DFT results

Calculations on orthorhombic Er5Pd2Au (Pnma, #62) with r2SCAN meta-GGA (remark: 4f moments left out) yield a magnetic moment per atom of 0.00 μ_B/atom.
With r2SCAN meta-GGA, we obtain for trigonal Zr2Au2N (P-3m1, #164) a magnetic moment per atom of 0.00 μ_B/atom.
Calculations on tetragonal Rh4IrCd2SiB2 (P4/mbm, #127) with r2SCAN meta-GGA yield a magnetic moment per atom of 0.00 μ_B/atom.
With r2SCAN meta-GGA, we obtain for Bi2MgO4 (C2/m) a magnetic moment per atom of 0.00 μ_B/atom.